First-principles data

Si(SH) + H⁺ + 2e⁻ channel in the electron ionization of gas-phase SiH(SH) | PBE0-D3(BJ)//ωB97X-D3(BJ) (remark: not checked against measurements) | thermochemical threshold at 0 K: 16.67 eV
hydrogenated amorphous silicon carbon nitride (SiCN:H) with 39 at.% H (model composition Si36N22C28H54), one CO2 molecule, bottleneck of one cell, d(center–nearest atom) = 1.96 Å in the unperturbed host, guest–host d_min = 2.12 Å for C···H | r2SCAN+rVV10 (remark: not checked against measurements; the glass is a bond-switching model; for the intact gas, which may also react with the glass) | bottleneck energy of the easiest permeation path through the glass, relative to the permeant in vacuum: 0.26 eV | migration energy Em (deepest site to the peak of the lowest-barrier path across the glass): 0.65 eV | permeation-barrier zero-point correction ΔE_ZPE: 0.03 eV
clean (100) surface of TiN, tetrakis(dimethylamido)zirconium adsorbed on a full inhibitor layer of acetylacetone (enol) (bound by Hacac → C5H7O2* + ½ H2; 3.4 per nm²), 1.78 nm² periodic slab model | optB88-vdW//r2SCAN+rVV10 (remark: not checked against measurements; its electronic state is in doubt) | energy change on adsorption of the intact molecule (negative if bound): -0.90 eV
Al3Sc (scandium trialuminide) in Pm-3m, No. 221, silicon on an aluminum site at an antiphase domain boundary lying on (111), R = 1/2[1-10] | PBEsol on rescaled r2SCAN geometries (VASP) (remark: not checked against measurements) | segregation energy at the site closest to the fault plane (negative = bound): -0.131 eV
gas-phase dissociative ionization e⁻ + SiF3(OEt) → SiF3 + OEt⁺ (rearranged) + 2 e⁻ | r2SCAN-D4//ωB97X-D3(BJ) (remark: not checked against measurements) | thermochemical threshold at 0 K: 11.48 eV
interstitial chromium within the layer of free-standing single-layer 2H-MoTe2 | r2SCAN+rVV10 (remark: such values missed their lab check) | (0/1-) defect level above the top of the valence band: 1.04 eV | (0/1-) defect level below the bottom of the conduction band: 0.13 eV | (0/-1) charge transition level relative to the vacuum level: -4.04 eV | (1-/2-) defect level above the top of the valence band: 1.86 eV | (1-/2-) defect level below the bottom of the conduction band: -0.68 eV | (-1/-2) charge transition level relative to the vacuum level: -3.22 eV
N-doped monoclinic ZrO2 (P21/c) with N on 3.12% of anion sites and charge-compensating vacancies on 1.56% of O sites, σ = 0, Zr32O61N2 supercell | r2SCAN+rVV10 | effective coordination number of Zr: 6.6 | mean bond distance of Zr to its bonded neighbours: 2.142 angstrom | effective coordination number of N: 3.8 | mean bond distance of N to its bonded neighbours: 2.141 angstrom | effective coordination number of O: 3.4 | mean bond distance of O to its bonded neighbours: 2.143 angstrom
ZnInGaO4 in R3m, Co on In's site, ordered model, neutral, averaged over directions | r2SCAN + T-matrix and Boltzmann transport (remark: this method missed its lab check; the real, disordered material conducts heat much less well) | κL at 300 K with 1 × 10¹⁷ defects/cm³: 24.8 W/m-K | phonon thermal conductivity at 300 K and a defect density of 1 × 10¹⁸ cm⁻³: 24.7 W/m-K | lattice thermal conductivity (LTC) with 1 × 10^19 defects/cm^3 at T = 300 K: 24.6 W/m-K | kph (300 K, defect conc. 1e20 cm⁻³): 23.0 W/m-K | κ_lat(300 K) at a defect concentration of 1×10²¹ cm⁻³: 16.6 W/m-K